DFT results

We ran PBEsol on r2SCAN geometries on Ta on Ru's site at the coherent twin boundary on (111) in Ru (Fm-3m) (remark: not checked against measurements) and found that its segregation energy (on the site nearest the fault plane, negative if bound) is 0.086 eV and its segregation energy (on the lowest site near the fault, negative if bound) is -0.057 eV.

We ran RPBE on rescaled rev-vdW-DF2 geometries on the tetragonal MoSi₂(110) surface (Mo/Si-terminated) containing one Cu-on-Si point defect at a depth of 2.3 Å (remark: the same calculation in rev-vdW-DF2 missed its lab check on pure metals; reference state: run without spin, though it may be magnetic) and found that its segregation energy (from the like site 4.5 Å deep, negative if this site is favored) is 0.00 eV.